Computed values

compound & space group & case & theory & computed bandgap energy [eV] \\
\hline
CoSn4 & I41/acd & (001) surface, 17.3 Å film & DFT-PBEsol & 0.00 \\